Computed values

Within transition-state theory on r2SCAN+rVV10, butanoic acid adsorbed on a-SiO$_2$ (4.1 OH/nm²) (1.45 nm² supercell) (remark: not checked against measurements; one patch of a glass that a learned potential made; the slab has a lower form) is found to have an Arrhenius E$_a$ for molecular desorption at 250 °C of 1.23 eV, a log₁₀ of the Arrhenius prefactor for desorption of the intact molecule, in s⁻¹, at 250 °C of 18.6, a base-10 logarithm of the rate constant for desorption of the intact molecule in s⁻¹ at 150 °C of 3.9, a base-10 logarithm of the rate constant for desorption of the intact molecule in s⁻¹ at 250 °C of 6.7, a base-10 logarithm of the rate constant for desorption of the intact molecule in s⁻¹ at 350 °C of 8.6 and a base-10 logarithm of the rate constant for desorption of the intact molecule in s⁻¹ at 450 °C of 10.0. Mo(CO)6 adsorbed on a full inhibitor layer of butanoic acid (bound by nPrCOOH + NH2* → C4H7O2* + NH3; 4.3 per nm²) on amorphous Si3N4 with 4.3 NH2 and 4.3 NH per nm² (1.16 nm² cell) was studied in transition-state theory on optB88-vdW//r2SCAN+rVV10 (remark: not checked against measurements; one patch of a glass that a learned potential made; the slab has a lower form; with estimated vibrations), where its Arrhenius E$_a$ for molecular desorption at 250 °C equals 0.55 eV, its base-10 logarithm of the rate constant for desorption of the intact molecule in s⁻¹ at 150 °C equals 9.8, its base-10 logarithm of the rate constant for desorption of the intact molecule in s⁻¹ at 250 °C equals 11.1 and its base-10 logarithm of the rate constant for desorption of the intact molecule in s⁻¹ at 350 °C equals 11.9. 1,2,4-triazole adsorbed on a-Al$_2$O$_3$ (7.2 OH/nm²) (1.11 nm² supercell) was studied in transition-state theory on HSE06-D3(BJ)//r2SCAN+rVV10 (remark: not checked against measurements; includes a surface proton's move; one patch of a glass that a learned potential made; the slab has a lower form), where its Arrhenius E$_a$ for molecular desorption at 250 °C equals 1.46 eV, its base-10 logarithm of the rate constant for desorption of the intact molecule in s⁻¹ at 150 °C equals 0.5, its base-10 logarithm of the rate constant for desorption of the intact molecule in s⁻¹ at 250 °C equals 3.8, its base-10 logarithm of the rate constant for desorption of the intact molecule in s⁻¹ at 350 °C equals 6.1 and its base-10 logarithm of the rate constant for desorption of the intact molecule in s⁻¹ at 450 °C equals 7.7. Within transition-state theory on r2SCAN+rVV10, tricarbonyl(cycloheptatriene)molybdenum adsorbed on a full inhibitor layer of acetic acid (bound by AcOH → C2H3O2* + ½ H2; 5.6 per nm²) on TiN (100), bare (1.78 nm² supercell) (remark: not checked against measurements; with estimated vibrations) is found to have an Arrhenius E$_a$ for molecular desorption at 250 °C of 0.53 eV, a log₁₀ of the Arrhenius prefactor for desorption of the intact molecule, in s⁻¹, at 250 °C of 17.9, a base-10 logarithm of the rate constant for desorption of the intact molecule in s⁻¹ at 150 °C of 11.6 and a base-10 logarithm of the rate constant for desorption of the intact molecule in s⁻¹ at 250 °C of 12.8. MoF6 adsorbed on a full inhibitor layer of bis(dimethylamino)dimethylsilane (bound by SiMe2(NMe2)2 → SiC4H12N* + C2H6N*; 1.3 per nm²) on pristine W(110) (1.48 nm² supercell) was studied in transition-state theory on optB88-vdW//r2SCAN+rVV10 (remark: not checked against measurements; with estimated vibrations), where its Arrhenius E$_a$ for molecular desorption at 400 °C equals 2.43 eV, its base-10 logarithm of the rate constant for desorption of the intact molecule in s⁻¹ at 250 °C equals -6.9, its base-10 logarithm of the rate constant for desorption of the intact molecule in s⁻¹ at 400 °C equals -1.6 and its base-10 logarithm of the rate constant for desorption of the intact molecule in s⁻¹ at 550 °C equals 1.7. Tricarbonyl(trimethylenemethane)ruthenium adsorbed on a full inhibitor layer of C6H6 (bound by C6H6 → C6H6*; 2.5 per nm²), less one molecule per cell, on bare Ru(0001) (1.57 nm² cell) was studied in transition-state theory on optB88-vdW//r2SCAN+rVV10 (remark: not checked against measurements; with estimated vibrations), where its Arrhenius E$_a$ for molecular desorption at 250 °C equals 3.47 eV, its base-10 logarithm of the rate constant for desorption of the intact molecule in s⁻¹ at 150 °C equals -23.1, its base-10 logarithm of the rate constant for desorption of the intact molecule in s⁻¹ at 250 °C equals -15.2 and its base-10 logarithm of the rate constant for desorption of the intact molecule in s⁻¹ at 350 °C equals -9.9. Methylsilane adsorbed on a-HfO$_2$ (6.7 OH/nm²) (1.19 nm² supercell) was studied in transition-state theory on optB88-vdW//r2SCAN+rVV10 (remark: not checked against measurements; one patch of a glass that a learned potential made), where its Arrhenius E$_a$ for molecular desorption at 250 °C equals 0.53 eV, its base-10 logarithm of the rate constant for desorption of the intact molecule in s⁻¹ at 150 °C equals 9.3, its base-10 logarithm of the rate constant for desorption of the intact molecule in s⁻¹ at 250 °C equals 10.5, its base-10 logarithm of the rate constant for desorption of the intact molecule in s⁻¹ at 350 °C equals 11.3 and its base-10 logarithm of the rate constant for desorption of the intact molecule in s⁻¹ at 450 °C equals 11.9. MoO2Cl2 adsorbed on a full inhibitor layer of butyl(dimethylamino)dimethylsilane (bound by SiMe2(nBu)(NMe2) → SiC8H20N* + ½ H2; 2.0 per nm²), less one molecule per cell, on pristine Mo(110) (1.54 nm² supercell) was studied in transition-state theory on optB88-vdW//r2SCAN+rVV10 (remark: not checked against measurements; with estimated vibrations), where its Arrhenius E$_a$ for molecular desorption at 400 °C equals 4.56 eV, its base-10 logarithm of the rate constant for desorption of the intact molecule in s⁻¹ at 250 °C equals -25.8, its base-10 logarithm of the rate constant for desorption of the intact molecule in s⁻¹ at 400 °C equals -16.0 and its base-10 logarithm of the rate constant for desorption of the intact molecule in s⁻¹ at 550 °C equals -9.8.